Simulation summary

## α-cristobalite SiO2(101) with 4.9 single silanols per nm², surface O atom (bonded to Si, and to Si of the adsorbate; 0.1 Å above the adsorbate-free surface's top heavy atom) beside the adsorbed product of the step O-SiH2(NEt2)* + O3 → O-SiH(NEt2)(OOOH)* (earlier: SiH2(NEt2)2 binds at O-H and loses NEt2 as HNEt2), coverage 0.61 per nm²
r²SCAN on r²SCAN+rVV10 geometries results
remark: the product may have lower forms
Q_Bader of O (ground state): -1.62 e
Bader charge of O with the core hole (hole charge included): -0.90 e

## alpha-Al2O3, Mg–Hf complex (Mg_Al–Hf_Al), charge 0, atom: O with 2 Al at 1.81 to 1.91 Å, 1 Hf at 1.95 Å and 1 Mg at 2.14 Å, 2.0 Å from the defect
DFT (r2SCAN) results
QTAIM atomic charge of O in the ground state: -1.51 e
Δq_Bader(O) relative to the pristine bulk: 0.16 e

## HfZrO4 [Pc], Sc on Hf's site next to Y on Zr's site, polar orthorhombic phase, Hf and Zr in alternate (001) planes, charge 0
DFT (r2SCAN) results
O Bader charge (one atom, 4.5 Å from the defect center): -1.34 e
O Bader charge (one atom, 4.9 Å from the defect center): -1.34 e

## hydroxyl-covered hexagonal La2O3(0001) bearing 10.0 OH groups per square nanometer, surface O atom (bonded to H and 2 La; accepting an H bond from N; 0.1 Å above the adsorbate-free surface's top heavy atom) beside intact adsorbed aniline, surface coverage 0.83 nm⁻²
r²SCAN on r²SCAN+rVV10 geometries results
remark: one of several forms of this termination; the surface is metastable, as it has a lower form; a bond of the surface opens
Q_Bader of O (ground state): -1.32 e

## (2×2)-O/Ru(0001) (0.25 ML, hcp hollow), surface O atom (bonded to 3 Ru, and to W of the adsorbate; level with the adsorbate-free surface's top heavy atom) beside intact adsorbed WOCl4, surface coverage 0.99 nm⁻²
r²SCAN on r²SCAN+rVV10 geometries results
remark: at best metastable, as a reacted form is lower
Q_Bader of O (ground state): -1.00 e
Bader charge of O with the core hole (hole charge included): -0.71 e

## monoclinic ZrO2, Au-for-Zr substitution, charge -1, atom: O with 3 Zr at 2.05 to 2.18 Å, 3.0 Å from the defect
DFT (r2SCAN) results
QTAIM atomic charge of O in the ground state: -1.30 e
Δq_Bader(O) relative to the pristine bulk: 0.06 e

## orthorhombic Hf0.5Zr0.5O2 between W(001) electrodes with 6.0 more O per nm², O atom (bonded to 1 Si at 1.65 Å, 2 Hf at 2.35 to 2.54 Å and 1 Zr at 2.40 Å; bonded to the added Si; 4.1 Å into the orthorhombic Hf0.5Zr0.5O2 from the electrode's outer plane that the polarization points towards) at Si on Zr's site (3.5 Å into the orthorhombic Hf0.5Zr0.5O2 from the electrode's outer plane that the polarization points towards) in a stack
DFT (r2SCAN) results
remark: one small model of the interface; the stack has a lower, rebuilt form; atoms move off their sites
topological (Bader) charge of O in the ground state: -1.58 e
increase in electron population on the core-hole atom from states within about 1 eV of the Fermi energy: 0.00

## pristine cobalt (0001) substrate, O atom (bonded to H and O) of intact adsorbed H2O2, surface coverage 1.19 nm⁻²
r²SCAN on r²SCAN+rVV10 geometries results
remark: at best metastable, as a reacted form is lower
Q_Bader of O (ground state): -0.58 e
Bader charge of O with the core hole (hole charge included): -0.56 e
on-site spin magnetic moment μ_s of O (ground state, no core hole): -0.02 Bohr magnetons
local spin moment m_s(O) with the core hole present: -0.23 Bohr magnetons
change in adsorbate Bader electron population from the ground state to the core-hole state (overestimates electron transfer): 0.88

## hydroxyl-covered m-HfO2(-111) with terminal OH at 2.3/nm², bridging OH at 2.3/nm² and H2O at 2.3/nm², surface O atom (bonded to H and Hf, and to Sn of the adsorbate; 0.1 Å below the adsorbate-free surface's top heavy atom; one of 2 alike) beside the adsorbed product of the step O-H* + Sn(NMe2)4 → O-Sn(NMe2)3* + HNMe2, surface coverage 0.76 nm⁻²
r²SCAN on r²SCAN+rVV10 geometries results
remark: the product may have lower forms
Q_Bader of O (ground state): -1.29 e
Bader charge of O with the core hole (hole charge included): -0.99 e
range of initial-state O 1s core-level shifts among like atoms (max − min): 0.07 eV

## TaN [P-6m2], cleavage through a sheet of O on N sites in the (10-10) plane, WC-type structure, 2.95 O per nm² or 1 per 4 primitive cells of the plane, neutral cell, cut between atomic planes 1.70 Å apart, with N outermost on one side and Ta on the other, with O in the crystal before cleaving
DFT (r2SCAN) results
remark: r2SCAN probably overstates the clean faces' magnetism
net Bader charge of oxygen: -1.32 e
minimum O-Ta distance: 2.25 angstrom
length increase ΔL perpendicular to the sheet: 0.00 angstrom

## alpha-quartz GeO2 [P3121], Si–Al complex (Si_Ge–Al_Ge), charge state -1
DFT (r2SCAN) results
O Bader charge (one atom, 0.6 Å from the defect center): -1.62 e
O Bader charge (one atom, 2.2 Å from the defect center): -1.40 e
O Bader charge (one atom, 2.3 Å from the defect center): -1.44 e
O Bader charge (one atom, 2.6 Å from the defect center): -1.45 e
O Bader charge (one atom, 2.8 Å from the defect center): -1.40 e
mean Bader charge on 2 O atoms at 2.9 Å from the defect centre: -1.42 e

## pristine (110) facet of rutile-type TiO2, O atom (in CHO2; bonded to C, and to Ti of the surface; one of 2 alike) of reacted HCOOH (split into CHO2 (on Ti) and H (on O)), surface coverage 0.87 nm⁻²
r²SCAN on r²SCAN+rVV10 geometries results
remark: other products may be lower
Q_Bader of O (ground state): -1.20 e
Bader charge of O with the core hole (hole charge included): -0.71 e
change in adsorbate Bader electron population from the ground state to the core-hole state (overestimates electron transfer): 0.27